Simulation summary

α-MnMoO4-type VCrO<sub>4</sub> was studied in r2SCAN+U, where its net spin moment equals 0.00 Bohr magnetons per atom.
Cr<sub>2</sub>MnNa<sub>3</sub>S<sub>6</sub> (space group C2/m) was studied in r2SCAN, where its net spin moment equals 0.83 Bohr magnetons per atom.
Within r2SCAN+U, BaNi<sub>2</sub>P<sub>2</sub>O<sub>8</sub> (space group R-3) is found to have a net spin moment of 0.00 Bohr magnetons per atom.
Within r2SCAN+U, K2AgCuF6 (space group Fm-3m) is found to have a net spin moment of 0.00 Bohr magnetons per atom.
Within r2SCAN, ZnAgTi (space group P4/nmm) is found to have a net spin moment of 0.00 Bohr magnetons per atom.
Within r2SCAN, Al<sub>3</sub>NpB<sub>4</sub>O<sub>12</sub> (space group C2) is found to have a net spin moment of 0.20 Bohr magnetons per atom.
C8H20Cl4O6Tc (space group Fdd2) was studied in r2SCAN+rVV10, where its net spin moment equals 0.08 Bohr magnetons per atom.
Within r2SCAN+U, CaMg30NiO32 (space group P4/mmm) is found to have a net spin moment of 0.03 Bohr magnetons per atom.
Pt<sub>2</sub>TiScSr (space group I-4m2) was studied in r2SCAN, where its net spin moment equals 0.00 Bohr magnetons per atom.
IrFe (space group Pm-3m) was studied in r2SCAN, where its net spin moment equals 0.00 Bohr magnetons per atom.
Within r2SCAN+U+rVV10, PuMnRbBr<sub>6</sub> (space group P-31c) is found to have a net spin moment of 0.00 Bohr magnetons per atom.
Within r2SCAN, Ti<sub>4</sub>Cu<sub>3</sub>BaO<sub>12</sub> (space group Im-3) is found to have a net spin moment of 0.00 Bohr magnetons per atom.